Simulation summary

[PBEsol ΔSCF on r²SCAN+rVV10 geometries] F-terminated amorphous SiO₂ (4.1 F nm⁻²), Cl atom (in Cl3MoO; bonded to Mo; one of 3 alike) of reacted MoOCl4 (split into Cl3MoO (on O) and Cl (on Si)), coverage 0.69 per nm² (remark: its lab check passed, but had no case like this; one small patch, and a learned potential made the glass; the surface is metastable, as it has a lower form; other products may be lower): Cl 2p3/2 XPS peak position on a binding-energy scale zeroed at the adsorbate-free surface's vacuum level and calibrated with one measured line = 205.20 eV
[r²SCAN ΔSCF on r²SCAN+rVV10 geometries] clean Al(111), Cl atom (bonded to Hf, and to Al of the surface; one of 2 alike) of intact adsorbed HfCl4, coverage 0.91 per nm² (remark: its lab check passed, but had no case like this): Cl 2p3/2 BE (vs. E_F, one-point calibration to experiment) = 199.02 eV
[HSE06 ΔSCF on r²SCAN+rVV10 geometries] Ge(111), with one Cl on each top Ge atom, surface Cl atom (bonded to Ge; level with the surface's top heavy atom; one of 9 alike): Cl 2p3/2 binding energy (referenced to the vacuum level, calibrated to one measured line) = 204.28 eV
[r²SCAN ΔSCF on r²SCAN+rVV10 geometries] bare monoclinic-phase HfO₂ (1̄11) substrate, Cl atom (in Cl2Hf; bonded to Hf, and to Hf of the surface) of the adsorbed product of the step HfCl3* → HfCl2* + Cl* (earlier: HfCl4 dissociates at its bond to Cl), coverage 0.76 per nm² (remark: its lab check passed, but had no case like this; the product may have lower forms): Cl 2p3/2 XPS peak position on a binding-energy scale zeroed at the adsorbate-free surface's vacuum level and calibrated with one measured line = 203.76 eV